layered hexagonal GaN doped with 8.33 cat% B, held flat (pinned to the wurtzite polymorph's (0001) surface mesh, biaxial in-plane strain of +3%, cation disorder from a single Ga$_{44}$B$_{4}$N$_{48}$ SQS) was studied in DFT (r2SCAN) (remark: not checked against measurements), where its energy relative to the wurtzite film equals 381.5 meV per formula unit.

layered hexagonal AlN doped with 33.3 cat% Lu, held flat (pinned to the wurtzite polymorph's (0001) surface mesh, biaxial in-plane strain of +2%, cation disorder from a single Al$_{32}$Lu$_{16}$N$_{48}$ SQS) was studied in HSE06 on r²SCAN+rVV10 geometries (remark: not checked against measurements), where its energy relative to the wurtzite film equals 219.6 meV per formula unit.

Within DFT (PBEsol), layered hexagonal GaN doped with 8.33 cat% Gd, held flat (pinned to the wurtzite polymorph's (0001) surface mesh, biaxial in-plane strain of +1%, cation disorder from a single Ga$_{44}$Gd$_{4}$N$_{48}$ SQS) (remark: not checked against measurements) is found to have an energy relative to the wurtzite film of 442.0 meV per formula unit.

Within HSE06 on r²SCAN+rVV10 geometries, Ca-Si co-doped h-BN-like AlN (8.33% Ca, 8.33% Si of cation sites), constrained to be planar (pinned to the wurtzite polymorph's (0001) surface mesh, biaxial in-plane strain of -3%, cation disorder from a single Al$_{40}$Ca$_{4}$Si$_{4}$N$_{48}$ SQS) (remark: not checked against measurements) is found to have an energy relative to the wurtzite film of 633.6 meV per formula unit.

layered hexagonal GaN doped with 8.33 cat% Lu, held flat (pinned to the wurtzite polymorph's (0001) surface mesh, biaxial in-plane strain of 0%, cation disorder from a single Ga$_{44}$Lu$_{4}$N$_{48}$ SQS) was studied in DFT (PBEsol) (remark: not checked against measurements), where its energy relative to the wurtzite film equals 489.3 meV per formula unit.

Within DFT (PBEsol), layered hexagonal AlN doped with 8.33 cat% Sc, held flat (pinned to the wurtzite polymorph's (0001) surface mesh, biaxial in-plane strain of 0%, cation disorder from a single Al$_{44}$Sc$_{4}$N$_{48}$ SQS) (remark: not checked against measurements) is found to have an energy relative to the wurtzite film of 338.8 meV per formula unit.

layered hexagonal GaN doped with 16.7 cat% Gd, held flat (pinned to the wurtzite polymorph's (0001) surface mesh, biaxial in-plane strain of -2%, cation disorder from a single Ga$_{40}$Gd$_{8}$N$_{48}$ SQS) was studied in DFT (r2SCAN) (remark: not checked against measurements), where its energy relative to the wurtzite film equals 507.4 meV per formula unit.

Within DFT (r2SCAN), layered hexagonal GaN doped with 33.3 cat% Sc, held flat (pinned to the wurtzite polymorph's (0001) surface mesh, biaxial in-plane strain of +1%, cation disorder from a single Ga$_{32}$Sc$_{16}$N$_{48}$ SQS) (remark: not checked against measurements) is found to have an energy relative to the wurtzite film of 272.6 meV per formula unit.

layered hexagonal AlN, held flat (in-plane lattice fixed to that of wurtzite (0001) at -2% biaxial strain) was studied in RPA@r²SCAN on r²SCAN+rVV10 geometries (remark: not checked against measurements), where its energy relative to the wurtzite film equals 605.1 meV per formula unit.

layered hexagonal (held flat) AlN with Sc on 33.3% of the cation sites (clamped to the wurtzite phase's (0001) plane at -2% biaxial strain, one quasi-random Al32Sc16N48 cell) was studied in HSE06 on r²SCAN+rVV10 geometries (remark: not checked against measurements), where its energy relative to the wurtzite film equals 375.0 meV per formula unit.

layered hexagonal GaN doped with 8.33 cat% Sc, held flat (pinned to the wurtzite polymorph's (0001) surface mesh, biaxial in-plane strain of +3%, cation disorder from a single Ga$_{44}$Sc$_{4}$N$_{48}$ SQS) was studied in DFT (PBEsol) (remark: not checked against measurements), where its energy relative to the wurtzite film equals 348.8 meV per formula unit.

Within HSE06 on r²SCAN+rVV10 geometries, layered hexagonal GaN, held flat (in-plane lattice fixed to that of wurtzite (0001) at -2% biaxial strain) (remark: not checked against measurements) is found to have an energy relative to the wurtzite film of 693.9 meV per formula unit.

layered hexagonal Al$_{0.67}$Sc$_{0.33}$N doped with 16.7 cat% La, held flat (pinned to the wurtzite polymorph's (0001) surface mesh, biaxial in-plane strain of 0%, cation disorder from a single Al$_{24}$Sc$_{16}$La$_{8}$N$_{48}$ SQS) was studied in HSE06 on r²SCAN+rVV10 geometries (remark: not checked against measurements), where its energy relative to the wurtzite film equals 255.2 meV per formula unit.

Within DFT-LDA, layered hexagonal AlN doped with 16.7 cat% Gd, held flat (pinned to the wurtzite polymorph's (0001) surface mesh, biaxial in-plane strain of +1%, cation disorder from a single Al$_{40}$Gd$_{8}$N$_{48}$ SQS) (remark: not checked against measurements) is found to have an energy relative to the wurtzite film of 334.5 meV per formula unit.

layered hexagonal AlN doped with 16.7 cat% B, held flat (pinned to the wurtzite polymorph's (0001) surface mesh, biaxial in-plane strain of 0%, cation disorder from a single Al$_{40}$B$_{8}$N$_{48}$ SQS) was studied in DFT-LDA (remark: not checked against measurements), where its energy relative to the wurtzite film equals 366.6 meV per formula unit.

Within DFT-LDA, layered hexagonal Al$_{0.75}$Sc$_{0.25}$N doped with 16.7 cat% Y, held flat (pinned to the wurtzite polymorph's (0001) surface mesh, biaxial in-plane strain of +1%, cation disorder from a single Al$_{28}$Sc$_{12}$Y$_{8}$N$_{48}$ SQS) (remark: not checked against measurements) is found to have an energy relative to the wurtzite film of 138.2 meV per formula unit.

Within DFT (r2SCAN), layered hexagonal AlN doped with 25 cat% Sc, held flat (pinned to the wurtzite polymorph's (0001) surface mesh, biaxial in-plane strain of -1%, cation disorder from a single Al$_{36}$Sc$_{12}$N$_{48}$ SQS) (remark: not checked against measurements) is found to have an energy relative to the wurtzite film of 364.7 meV per formula unit.

Within DFT-LDA, layered hexagonal Al$_{0.67}$Sc$_{0.33}$N doped with 8.33 cat% La, held flat (pinned to the wurtzite polymorph's (0001) surface mesh, biaxial in-plane strain of +1%, cation disorder from a single Al$_{28}$Sc$_{16}$La$_{4}$N$_{48}$ SQS) (remark: not checked against measurements) is found to have an energy relative to the wurtzite film of 207.0 meV per formula unit.

layered hexagonal GaN doped with 8.33 cat% Y, held flat (pinned to the wurtzite polymorph's (0001) surface mesh, biaxial in-plane strain of -1%, cation disorder from a single Ga$_{44}$Y$_{4}$N$_{48}$ SQS) was studied in DFT-LDA (remark: not checked against measurements), where its energy relative to the wurtzite film equals 554.3 meV per formula unit.

Within DFT-LDA, layered hexagonal AlN doped with 4.17 cat% B, held flat (pinned to the wurtzite polymorph's (0001) surface mesh, biaxial in-plane strain of +3%, cation disorder from a single Al$_{46}$B$_{2}$N$_{48}$ SQS) (remark: not checked against measurements) is found to have an energy relative to the wurtzite film of 207.3 meV per formula unit.

layered hexagonal Al$_{0.75}$Sc$_{0.25}$N doped with 8.33 cat% Ga, held flat (pinned to the wurtzite polymorph's (0001) surface mesh, biaxial in-plane strain of +3%, cation disorder from a single Al$_{32}$Sc$_{12}$Ga$_{4}$N$_{48}$ SQS) was studied in DFT (r2SCAN) (remark: not checked against measurements), where its energy relative to the wurtzite film equals 136.3 meV per formula unit.

layered hexagonal Al$_{0.67}$Sc$_{0.33}$N doped with 16.7 cat% B, held flat (pinned to the wurtzite polymorph's (0001) surface mesh, biaxial in-plane strain of +2%, cation disorder from a single Al$_{24}$Sc$_{16}$B$_{8}$N$_{48}$ SQS) was studied in DFT-LDA (remark: not checked against measurements), where its energy relative to the wurtzite film equals 192.7 meV per formula unit.

Within DFT-LDA, layered hexagonal GaN doped with 33.3 cat% Y, held flat (pinned to the wurtzite polymorph's (0001) surface mesh, biaxial in-plane strain of +3%, cation disorder from a single Ga$_{32}$Y$_{16}$N$_{48}$ SQS) (remark: not checked against measurements) is found to have an energy relative to the wurtzite film of 207.9 meV per formula unit.

Within DFT (r2SCAN), layered hexagonal AlN doped with 8.33 cat% Gd, held flat (pinned to the wurtzite polymorph's (0001) surface mesh, biaxial in-plane strain of 0%, cation disorder from a single Al$_{44}$Gd$_{4}$N$_{48}$ SQS) (remark: not checked against measurements) is found to have an energy relative to the wurtzite film of 428.3 meV per formula unit.

layered hexagonal AlN doped with 8.33 cat% La, held flat (pinned to the wurtzite polymorph's (0001) surface mesh, biaxial in-plane strain of -3%, cation disorder from a single Al$_{44}$La$_{4}$N$_{48}$ SQS) was studied in DFT (r2SCAN) (remark: not checked against measurements), where its energy relative to the wurtzite film equals 565.7 meV per formula unit.